Computed values

Calculations on Ge on the Bi site (GeBi) in monoclinic Ba2BiSbO6 (1 in 4) with r²SCAN+rVV10 yield a substitution energy of 0.84 eV.